Calculated properties

r2SCAN+rVV10 gives monoclinic (P21/c) ZrO2 with V on 3.12% of cation sites and N on 1.56% of anion sites (fully relaxed, single Zr31VO63N SQS) a mean static permittivity (at fixed strain) of 20.4, a lowest principal static permittivity (at fixed strain) of 16.9, a middle principal static permittivity (at fixed strain) of 21.6 and a highest principal static permittivity (at fixed strain) of 22.6.

LDA gives tetragonal (P42/nmc) Hf0.5Zr0.5O2 co-doped with 6.25 at.% Mg and 12.5 at.% Ta (cation basis) (fully relaxed, single Hf13Zr13Ta4Mg2O64 SQS) (remark: the same calculation in r2SCAN+rVV10 missed its lab check; the tetragonal cell is distorted, and is tetragonal only on average) a mean static permittivity (at fixed strain) of 40.1, a lowest principal static permittivity (at fixed strain) of 20.4, a middle principal static permittivity (at fixed strain) of 45.6 and a highest principal static permittivity (at fixed strain) of 54.3.

LDA predicts that polar orthorhombic (Pca21) ZrO2 with Nd on 6.25% of the cation sites and compensating vacancies on 1.56% of the O sites ((001) film, ε_xx = ε_yy = -2%, single SQS cell (Zr30Nd2O63)) (remark: not checked against measurements) has a mean static permittivity (at fixed strain) of 25.0, a static permittivity normal to the film (at fixed strain) of 29.6, a mean optical permittivity of 5.45, a static permittivity along the long axis a (at fixed strain) of 20.3, a static permittivity along b (at fixed strain) of 25.2 and a static permittivity along the polar axis c (at fixed strain) of 29.6.

r2SCAN+rVV10 predicts that polar orthorhombic (Pca21) Hf0.25Zr0.75O2 with Gd on 6.25% of the cation sites and compensating vacancies on 1.56% of the O sites (stress-free, one quasi-random Zr23Hf7Gd2O63 cell) has a mean static permittivity (at fixed strain) of 24.3, a static permittivity along the long axis a (at fixed strain) of 20.8, a static permittivity along b (at fixed strain) of 25.4 and a static permittivity along the polar axis c (at fixed strain) of 26.6.

LDA gives the P21/c monoclinic phase of HfO2 with Al dopants on 3.12% of cation sites and P co-dopants on 3.12% (fully relaxed, single Hf30AlPO64 SQS) a mean static permittivity (at fixed strain) of 17.5, a lowest principal static permittivity (at fixed strain) of 14.9, a middle principal static permittivity (at fixed strain) of 18.2 and a highest principal static permittivity (at fixed strain) of 19.6.

LDA predicts that (Gd, Ta) co-doped rutile TiO2 with 1 Gd and 1 Ta on Ti sites in 16 formula units (single-domain Cm phase, lowest-energy configuration sampled, clamped at its stress-free lattice, 0 K, parent rutile axes ordered a ≤ b) (remark: the same calculation in r2SCAN+rVV10 missed its lab check; the rutile cell can't hold a distortion that may lower it; a very soft mode makes the permittivity uncertain along one axis; functionals disagree on how polar it is; the cell is polar, so this may be a frozen ferroelectric's response; undoped rutile TiO2 comes out much too soft) has a mean static permittivity of 560, a static permittivity along a of 294, a static permittivity along b of 294 and a static permittivity along c of 1100.

LDA gives monoclinic (P21/c) ZrO2 with Sc on 6.25% of cation sites and Cl on 3.12% of anion sites (fully relaxed, single Zr30Sc2O62Cl2 SQS) a mean static permittivity (at fixed strain) of 19.9, a lowest principal static permittivity (at fixed strain) of 16.6, a middle principal static permittivity (at fixed strain) of 20.8 and a highest principal static permittivity (at fixed strain) of 22.4.

HSE06 predicts that Ge-substituted Pca2₁ Hf0.75Zr0.25O2, 6.25% of cation sites (fully relaxed, single Hf23Zr7Ge2O64 SQS) has a mean static permittivity (at fixed strain) of 23.8, a static permittivity along the long axis a (at fixed strain) of 18.8, a static permittivity along b (at fixed strain) of 26.7 and a static permittivity along the polar axis c (at fixed strain) of 26.0.

LDA gives Ti-substituted Hf0.5Zr0.5O2 with the tetragonal P42/nmc structure and an Ti cation fraction of 12.5% (ε_xx = ε_yy = -2% referred to the polar phase's (111) plane, this phase's own lowest-energy orientation, one SQS realization, Hf14Zr14Ti4O64) (remark: the same calculation in r2SCAN+rVV10 missed its lab check; the tetragonal cell is distorted, and is tetragonal only on average; linear only in small fields) a mean static permittivity (at fixed strain) of 44.4, a static permittivity normal to the film (at fixed strain, with its fourfold axis at about 55° to the film's normal) of 31.7, a lowest principal static permittivity (at fixed strain) of 21.0, a middle principal static permittivity (at fixed strain) of 37.0 and a highest principal static permittivity (at fixed strain) of 75.2.

HSE06 gives La,F-codoped t-Hf0.5Zr0.5O2 (P42/nmc) with 12.5% La on the cation sublattice and 6.25% F on the anion sublattice (fully relaxed, single Hf14Zr14La4O60F4 SQS) (remark: the same calculation in r2SCAN+rVV10 missed its lab check; the tetragonal cell is distorted, and is tetragonal only on average) a mean static permittivity (at fixed strain) of 25.2, a lowest principal static permittivity (at fixed strain) of 23.0, a middle principal static permittivity (at fixed strain) of 24.2 and a highest principal static permittivity (at fixed strain) of 28.5.

PBEsol gives BaTiO3 perovskite, Ba site shared with 1 La and 1 K per 8 formula units (lowest-energy ordering found, stress-free Cm structure, pseudocubic setting with a ≤ b ≤ c, clamped single-domain response at 0 K) (remark: the same calculation in r2SCAN+rVV10 missed its lab check; functionals disagree over twofold along one direction; the cell is polar, so this may be a frozen ferroelectric's response) a mean static permittivity of 85.8, a static permittivity along a of 92.6, a static permittivity along b of 92.6 and a static permittivity along c of 72.3.

r2SCAN+rVV10 gives La,Gd-codoped polar orthorhombic (Pca2_1) Hf0.5Zr0.5O2 with La on 6.25% and Gd on 6.25% of the cation sites and compensating vacancies on 3.12% of the O sites (fully relaxed, single Hf14Zr14La2Gd2O62 SQS) a mean static permittivity (at fixed strain) of 24.2, a static permittivity along the long axis a (at fixed strain) of 21.3, a static permittivity along b (at fixed strain) of 24.8 and a static permittivity along the polar axis c (at fixed strain) of 26.6.

LDA gives La,H-codoped t-HfO2 (P42/nmc) with 6.25% La on the cation sublattice and 3.12% H on the anion sublattice (fully relaxed, single Hf30La2O62H2 SQS) (remark: the same calculation in r2SCAN+rVV10 missed its lab check; the tetragonal cell is distorted, and is tetragonal only on average) a mean static permittivity (at fixed strain) of 37.8, a lowest principal static permittivity (at fixed strain) of 24.1, a middle principal static permittivity (at fixed strain) of 42.0 and a highest principal static permittivity (at fixed strain) of 47.4.

r²SCAN gives o-Hf0.5Zr0.5O2 (Pca2_1) anion-doped with S on 1.56% of the anion sublattice (fully relaxed, single Hf16Zr16O63S SQS) a mean static permittivity (at fixed strain) of 24.2, a static permittivity along the long axis a (at fixed strain) of 21.2, a static permittivity along b (at fixed strain) of 26.4 and a static permittivity along the polar axis c (at fixed strain) of 25.1.

PBEsol predicts that CaTiO3 perovskite, Ca site shared with 1 La and 1 K per 8 formula units (lowest arrangement found, stress-free, space group R3, pseudocubic axes a ≤ b ≤ c, single domain at 0 K and fixed strain) (remark: the same calculation in r2SCAN+rVV10 missed its lab check; the perovskite cell's tilts and polarity may come from its cation order; the cell is polar, so this may be a frozen ferroelectric's response; r2SCAN+rVV10 overestimates undoped CaTiO3's permittivity) has a mean static permittivity of 112, a static permittivity along a of 112, a static permittivity along b of 112 and a static permittivity along c of 112.

PBEsol gives rutile TiO2 with 1 Zn for Ti and 2 F for O in 16 formula units (lowest arrangement found, stress-free, space group Cm, the ideal rutile cell's axes a ≤ b, single domain at 0 K and fixed strain) (remark: the same calculation in r2SCAN+rVV10 missed its lab check; functionals disagree on whether it's polar; the cell is polar, so this may be a frozen ferroelectric's response; undoped rutile TiO2 comes out much too soft) a mean static permittivity of 348, a static permittivity along a of 343, a static permittivity along b of 343 and a static permittivity along c of 358.

LDA gives perovskite SrZrO3 with 1 Y for Zr and 1 Nb for Zr in 8 formula units (lowest arrangement found, stress-free, space group P-1, pseudocubic axes a ≤ b ≤ c, single domain at 0 K and fixed strain) (remark: the same calculation in r2SCAN+rVV10 missed its lab check) a mean static permittivity of 42.7, a static permittivity along a of 51.0, a static permittivity along b of 45.9 and a static permittivity along c of 31.2.

PBEsol gives the P21/c monoclinic phase of HfO2 with Al dopants on 6.25% of cation sites and Mo co-dopants on 3.12% (fully relaxed, single Hf29Al2MoO64 SQS) a mean static permittivity (at fixed strain) of 19.0, a lowest principal static permittivity (at fixed strain) of 15.6, a middle principal static permittivity (at fixed strain) of 19.6 and a highest principal static permittivity (at fixed strain) of 21.8.

PBEsol predicts that a rutile cell of 16 TiO2 formula units with substitution of 1 V for Ti and 1 N for O (single-domain Cm phase, lowest-energy configuration sampled, clamped at its stress-free lattice, 0 K, parent rutile axes ordered a ≤ b) (remark: the same calculation in r2SCAN+rVV10 missed its lab check; the cell is polar, so this may be a frozen ferroelectric's response; undoped rutile TiO2 comes out much too soft) has a mean static permittivity of 233, a static permittivity along a of 201, a static permittivity along b of 201 and a static permittivity along c of 298.

r²SCAN predicts that Ge- and Ce-codoped o-Hf0.5Zr0.5O2 (Pca2₁), Ge at 3.12% and Ce at 3.12% of the cation sublattice (fully relaxed, single Hf15Zr15GeCeO64 SQS) has a mean static permittivity (at fixed strain) of 24.4, a static permittivity along the long axis a (at fixed strain) of 20.7, a static permittivity along b (at fixed strain) of 26.5 and a static permittivity along the polar axis c (at fixed strain) of 26.1.

PBEsol gives a (100) superlattice of anatase TiO2 and SnO2 (2 and 1 cation planes in turn, stress-free, space group Imma, the ideal anatase cell's axes, single domain at 0 K and fixed strain) (remark: the same calculation in r2SCAN+rVV10 missed its lab check) a mean static permittivity of 42.7, a static permittivity normal to the layers of 40.6, a static permittivity along a of 40.6, a static permittivity along b of 66.6 and a static permittivity along c of 20.8.

LDA gives Ga,Sc-codoped polar orthorhombic (Pca2_1) Hf0.5Zr0.5O2 with Ga on 3.12% and Sc on 3.12% of the cation sites and compensating vacancies on 1.56% of the O sites (fully relaxed, single Hf15Zr15GaScO63 SQS) a mean static permittivity (at fixed strain) of 23.3, a static permittivity along the long axis a (at fixed strain) of 20.4, a static permittivity along b (at fixed strain) of 24.5 and a static permittivity along the polar axis c (at fixed strain) of 25.0.

LDA gives BaTiO3 (perovskite, 8 f.u. cell, 2 La in place of Ba, 2 Sc in place of Ti) (a single quasirandom cell relaxed at zero stress, Cm, a ≤ b ≤ c in the pseudocubic frame, one domain at 0 K, clamped strain) (remark: the same calculation in r2SCAN+rVV10 missed its lab check; the cell is polar, so this may be a frozen ferroelectric's response) a mean static permittivity of 79.4, a static permittivity along a of 128, a static permittivity along b of 55.4 and a static permittivity along c of 55.4.

HSE06 predicts that Hf0.75Zr0.25O2:Ba (6.25 cat%) in the monoclinic P21/c phase with compensating V_O on 3.12% of sites (fully relaxed, single Hf23Zr7Ba2O62 SQS) has a mean static permittivity (at fixed strain) of 18.3, a lowest principal static permittivity (at fixed strain) of 15.8, a middle principal static permittivity (at fixed strain) of 19.5 and a highest principal static permittivity (at fixed strain) of 19.6.